Calculated properties

When a near-interfacial H_i defect in the a-HfO2/single-layer WSe2 heterostructure (0.4 Å into the monolayer WSe2 from interface 1, bonded to 1 O at charge +1, bonded to 1 Hf at charge -1) is calculated with HISS (remark: one site in one model; one charge is only metastable; its depth differs with its charge; the same calculation in HSE06 missed its lab check), the Fermi level at the +1/0 charge-state crossover, relative to the monolayer WSe2 VBM is 2.92 eV and the Fermi level at the 0/-1 charge-state crossover, relative to the monolayer WSe2 VBM is -0.14 eV.